Computed values

| Crystal | System | Method | Remark | Core-level Hf 4f7/2 binding-energy shift (relative to Hf bonded to 4 I in gaseous HfI4) [eV] |
|---|---|---|---|---|
| monoclinic HfO<sub>2</sub>(-111) hydroxylated to 2.3 bridged and 2.3 terminal OH groups/nm² | Hf atom (in HfI3; bonded to 3 I, and to 3 O of the surface) of reacted HfI4 (split into HfI3 (on Hf and O) and I (on Hf)), 0.76 nm⁻² coverage | HSE06 ΔSCF on r2SCAN+rVV10 geometries | not checked against measurements; other products may be lower; less sure for a transition metal in a compound | -1.41 |